With HSE, we obtain for BaNiIrSi<sub>2</sub> (space group No. 119) a density of states within about 0.2 eV of the Fermi energy of 0.371 states/eV per atom.
With SOGGA, we obtain for As<sub>2</sub>Te<sub>5</sub> (space group No. 12) ((100) in-plane biaxial strain of -1%) a density of states within about 0.2 eV of the Fermi energy of 0.107 states/eV per atom.